DFT results

We ran DFT (LDA) on Al_i⁰ in Zr3AlS (space group Cmcm) (30 atoms/cell) and found that its density of states within about 0.4 eV of the Fermi level is 0.657 states/eV per atom.
We ran DFT (r2SCAN) on V_Ge⁰ in BaYCu2Ge2 (space group P-3m1) (24 atoms/cell) and found that its density of states within about 0.4 eV of the Fermi level is 0.390 states/eV per atom.